First-principles data

compound; system; theory; remark; result
amorphous indium gallium zinc oxide with an atomic ratio of In:Ga:Zn = 1:3:2; "O atom (bonded to 1 In and 2 Ga; 3.48 Å from the defect) at an O vacancy holding one H (charge +1; as H on metal; the missing O was bonded to 3 Ga; nearest metals Ga at 1.8 Å, Ga at 1.8 Å, Ga at 3.3 Å, Ga at 3.4 Å and Ga at 3.4 Å)"; LAK on r2SCAN geometries; "such values missed their lab check; a learned potential made the glass"; ¹⁷O quadrupolar coupling constant C_Q 4.74 MHz
amorphous gallium zinc oxide with an atomic Ga:Zn ratio of 5:1; "O atom (bonded to 3 Ga; 2.48 Å from the defect) at an O vacancy (charge +2; the missing O was bonded to 3 Ga; nearest metals Ga at 1.8 Å, Ga at 2.0 Å, Ga at 2.4 Å, Ga at 3.2 Å and Ga at 3.2 Å)"; LAK on r2SCAN geometries; "such values missed their lab check; a learned potential made the glass"; ¹⁷O quadrupolar coupling constant C_Q 5.85 MHz
amorphous indium zinc oxide with an atomic In:Zn ratio of 5:1; O atom (bonded to 3 In and 1 Zn at 1.97 to 2.30 Å), defect-free, quenched sample 5; LAK on r2SCAN geometries; "such values missed their lab check; a learned potential made the glass"; ¹⁷O quadrupolar coupling constant C_Q -1.86 MHz
amorphous In-Ga-Zn oxide (In:Ga:Zn = 5:1:3); "O atom (bonded to 2 In and 1 Ga; 2.71 Å from the defect) at an O vacancy holding one H (charge -1; as H on metal; the missing O was bonded to 3 In and 1 Zn; nearest metals In at 1.6 Å, In at 2.0 Å, Zn at 2.1 Å, In at 2.7 Å and In at 3.4 Å)"; LAK on r2SCAN geometries; "such values missed their lab check; a learned potential made the glass; it may ionize in a larger cell; metals trap two of the electrons, and in HSE06 such forms are almost never as stable as charge +1"; ¹⁷O quadrupolar coupling constant C_Q 4.87 MHz
amorphous In-Zn oxide (In:Zn = 2:1); O atom (bonded to 4 In at 2.18 to 2.23 Å), defect-free, quenched sample 3; r2SCAN with semicore states; "such values missed their lab check; a learned potential made the glass"; ¹⁷O quadrupolar coupling constant C_Q -1.70 MHz
amorphous Ga2O3; "O atom (bonded to 3 Ga; 2.08 Å from the defect) at an O vacancy (charge +2; the missing O was bonded to 3 Ga; nearest metals Ga at 2.4 Å, Ga at 2.7 Å, Ga at 2.8 Å, Ga at 3.0 Å and Ga at 3.0 Å)"; HSE06 on r2SCAN geometries; "such values missed their lab check; a learned potential made the glass"; ¹⁷O quadrupolar coupling constant C_Q 6.40 MHz
amorphous indium gallium zinc oxide with an atomic ratio of In:Ga:Zn = 3:2:1; O atom (bonded to 2 In and 1 Zn at 2.00 to 2.12 Å), defect-free, quenched sample 7; r2SCAN with semicore states; "such values missed their lab check; a learned potential made the glass; the sign means little, as η is near 1"; ¹⁷O quadrupolar coupling constant C_Q -3.74 MHz
reduced-density amorphous InGaZnO4 (ρ = 5.24 g cm⁻³); "O atom (bonded to 2 In and 1 Zn; 3.96 Å from the defect) at interstitial H (charge +1; as a hydroxyl; nearest metals Zn at 2.4 Å, Zn at 2.4 Å, Zn at 2.7 Å, In at 2.8 Å and Ga at 2.9 Å)"; HSE06 on r2SCAN geometries; "such values missed their lab check; a learned potential made the glass; includes a lasting rearrangement of the glass"; ¹⁷O quadrupolar coupling constant C_Q 3.78 MHz
amorphous Ga-Zn oxide (Ga:Zn = 2:1); "O atom (bonded to 2 Ga and 2 Zn; to 2 Ga and 1 Zn without the defect; 2.57 Å from the defect) at an O vacancy with one H 3.6 Å away (charge -1; as H on metal; the missing O was bonded to 2 Ga and 1 Zn; the metals nearest to the vacant site are Ga at 1.5 Å, Ga at 1.6 Å, Zn at 2.1 Å, Ga at 3.2 Å and Ga at 3.2 Å)"; HSE06 on r2SCAN geometries; "such values missed their lab check; a learned potential made the glass; metals trap two of the electrons; includes a lasting rearrangement of the glass"; ¹⁷O quadrupolar coupling constant C_Q 5.03 MHz
amorphous In-Ga oxide (In:Ga = 2:1); "O atom (bonded to 3 In and 1 Ga; 3.87 Å from the defect) at interstitial H (charge -1; as H on metal; nearest metals In at 1.8 Å, In at 1.8 Å, Ga at 3.0 Å, Ga at 3.1 Å and In at 3.3 Å)"; DFT-r2SCAN; "such values missed their lab check; a learned potential made the glass; usually not the lowest form at this charge"; "¹⁷O quadrupolar coupling constant C_Q -1.51 MHz; asymmetry η_Q of the quadrupole coupling tensor 0.71"
amorphous In-Zn oxide (In:Zn = 1:3); "O atom (bonded to 1 In and 3 Zn; 2.92 Å from the defect) at two interstitial H from a split H2 (charge 0; as one H on metal and a hydroxyl; the metals nearest to either H are Zn at 1.6 Å, Zn at 2.3 Å, Zn at 2.4 Å, Zn at 2.4 Å and Zn at 2.6 Å)"; LAK on r2SCAN geometries; "such values missed their lab check; a learned potential made the glass"; ¹⁷O quadrupolar coupling constant C_Q 1.53 MHz
amorphous gallium zinc oxide with an atomic Ga:Zn ratio of 1:5; "O atom (bonded to 1 Ga and 3 Zn; 3.14 Å from the defect) at an O vacancy (charge 0; the missing O was bonded to 4 Zn; nearest metals Zn at 1.6 Å, Zn at 1.7 Å, Zn at 1.9 Å, Zn at 2.4 Å and Zn at 3.1 Å)"; DFT-r2SCAN; "such values missed their lab check; a learned potential made the glass"; "¹⁷O quadrupolar coupling constant C_Q 2.62 MHz; asymmetry η_Q of the quadrupole coupling tensor 0.65"